{"compound": "Al4Cu5Ni", "space_group": "#8", "system": "(010) face, 4.1 Å film", "method": "PET-OMat-S (machine-learned potential)", "surface energy per unit area [J m⁻²]": 1.34}
{"compound": "4Hb-TaSe2", "space_group": "P63/mmc", "system": "Ni substituting for Ta (site 2 of 2), 1 in 12", "method": "TM", "mean density of states in a window of roughly ±0.4 eV centred on E_F [states/eV per atom]": 0.615, "degree of spin polarisation around E_F [%]": -0.38, "maximum site-projected spin moment [Bohr magnetons]": 0.066}
{"compound": "Al4HfNi2Zn", "space_group": "#139", "system": "W_Hf center, 1 in 4", "method": "GAM", "mean density of states in a window of roughly ±0.4 eV centred on E_F [states/eV per atom]": 0.326}
{"compound": "Zr4ZnInC2", "space_group": "P-6m2", "system": "(11-20) surface, 5.0 Å film", "method": "r²SCAN", "vacuum work function [eV]": 3.32}
{"compound": "Pt4SSe5Te2", "space_group": "#1", "system": "neutral Se_Pt center (site 4 of 4), 24-atom cell, from the pure elements", "method": "rVV10", "formation energy E_f [eV]": 1.54}
{"compound": "Cd3MgS3Se", "space_group": "#1", "system": "Cu_Cd center (next to 3 S and 1 Se), 1 in 12", "method": "GGA-PBEsol", "remark": "doubtful: the moment doesn't fit the electron count, so bands are partly filled on this k-mesh", "net magnetic moment of the simulation cell (spin only) [Bohr magnetons]": 0.679, "maximum site-projected spin moment [Bohr magnetons]": 0.221}
{"compound": "Y2Pd2In", "space_group": "P4/mbm", "method": "HSE", "calculated band gap E_g [eV]": 0.00}
{"compound": "TiTa2NbMo4", "space_group": "R-3m", "system": "(11-20) surface, 11.3 Å film", "method": "LDA", "mean density of states in a window of roughly ±0.2 eV centred on E_F [states/eV per atom]": 0.944}